Q: What does rev-vdW-DF2 give for PdPtSe4 (space group P21/c) (-1% biaxial strain in the (001) plane)?
A: The longest distance from Se to its first shell of neighbours is 2.482 Å and the strain normal to the (001) plane is 0.427 %.

Q: What does Stillinger-Weber (force field) give for Cd6SSe4Te (space group P3m1)?
A: The lowest optical phonon at the zone centre (negative if imaginary) is 33.11 cm⁻¹.